Computed values

With DFT (PBEsol), we obtain for orthorhombic Rb$_{2}$TiCl$_{4}$Br$_{2}$ in No. 44 a lowest zone-center optical phonon frequency (negative if imaginary) of 36.21 cm^-1.
Calculations on Ge2SnN4 in R3m with revPBE yield a m$_{e}$* of 0.15 m_0.
Calculations on a sheet of Hf2Pt2Se3S5 (+0.75% biaxial strain in its plane) with HSE06@PBE yield an ionisation energy of 6.19 eV.
Calculations on trigonal TiSSe in No. 156 with WC yield a density of states within about 0.2 eV of the Fermi energy of 0.260 states/eV per atom and a ⟨v$_{F}$⟩ of 3.704 10⁵ m/s.
With DFT (PBEsol), we obtain for rhombohedral LiLuO$_{2}$ in No. 166 a lowest zone-center optical phonon frequency (negative if imaginary) of 115.1 cm^-1, an average high-frequency dielectric constant of 4.047, a direction-averaged n(0) of 2.012 and a signed birefringence (n$_{ε}$ − n$_{ω}$) of -0.233.
Calculations on Mo3ReS8 in Pmm2 with PBE+D3(BJ) yield a mean atomic volume of 17.1 Å³/atom.
With DFT (PBE), we obtain for cubic Hf$_{4}$Co$_{7}$Ge$_{6}$ in No. 229 (at 5 GPa) (remark: doubtful: the average over energy may be far from the value at the Fermi level itself, and can even change the other way) a density of states within about 0.4 eV of the Fermi energy of 0.426 states/eV per atom.
Calculations on monoclinic In$_{2}$GeSiO$_{7}$ in No. 8 (+0.75% biaxial strain in the (100) plane) with r2SCAN meta-GGA yield a mean atomic volume of 12.5 Å³/atom.